Computed values

| Formula | Space group | Case | Method | Remark | ¹⁷⁷Hf A-tensor eigenvalue of smallest magnitude [MHz] | Intermediate-magnitude principal value of the ¹⁷⁷Hf hyperfine tensor [MHz] | Hafnium-177 hyperfine interaction tensor eigenvalue farthest from zero [MHz] |
|---|---|---|---|---|---|---|---|
| monoclinic HfO2 | P21/c, no. 14 | lanthanum–lanthanum defect pair (La_Hf–La_Hf), charge -1, spin 1/2, about C1 symmetry, nucleus: Hf with 7 O at 2.05 to 2.24 Å, 2.15 Å from the atom with the most spin | HSE06 | this charge is never the stable one; the isotropic part lacks core polarization | -17.5 | -17.9 | -19.7 |